| compound | system | theory | remark | standard Gibbs energy change at 25 °C [kJ/mol] |
|---|---|---|---|---|
| aqueous conversion of [Ge(C2O4)2(OH)(H2O)]⁻ (octahedral, singlet, ligand bound by 4 carboxyl O) to [Ge(C2O4)2(OH)]⁻ (trigonal bipyramidal, singlet, ligand bound by 4 carboxyl O) | balanced by liquid water; ligand, in any protonation state: oxalate | ωB97M-V/SMD//B3LYP-D4 with no outer waters | not checked against measurements | 10.9 |